DFT results

Task: estimate the HSE06 at r2SCAN's lattice result for the C–P complex (C(i)–P(Si)) in 4H-SiC (4H polytype, charge +1, Cs symmetry, local vibrational mode: the 3rd highest of 4, an asymmetric Si-C-Si stretch) (remark: the ground state's spin is unsure; may lie within the host's longitudinal optical band).
Answer: harm. freq. 1005 cm-1

Q: What does PBEsol give for the band of the umbrella of SiH3 bonded to O (mixed with the O-Si stretch of SiH3 bonded to O; the lower in wavenumber of 2 such; one mode per cell) at the reacting site after the step Hf-O-H* + SiH3(NiPr2) → Hf-O-SiH3* + HNiPr2 (earlier: HfCl4 binds at O-H and loses Cl as HCl, then H2O replaces the grafted group's Cl with OH, releasing HCl (three times)) on (101)-oriented alpha-cristobalite SiO2 with 4.9 Q3 Si-OH surface sites per nm² (1.6 nm² cell) (remark: such values missed their lab check in r2SCAN+rVV10; the product may have lower forms)?
A: The harm. freq. is 925 cm-1.

Q: What does PBEsol give for interstitial C (C(i)) in diamond-cubic Ge (at the measured lattice, charge 0, Cs symmetry, local vibrational mode: the 2nd highest of 3) (remark: the ground state's spin is unsure)?
A: The harmonic vibrational frequency (64-site supercell, single k-point) is 769 cm-1.

Task: estimate the r2SCAN+rVV10 result for the band of the Ga-Cl stretch of Cl bonded to Ga (mixed with the motion of the slab's own bonds; 3 modes per cell) on GaN(0001), with three Cl for every four top Ga atoms (1.0 nm² cell) (remark: the slab has an unscreened polarization field; less sure, as it couples to atoms that were held).
Answer: harmonic band position averaged over modes with intensities as weights 406 cm-1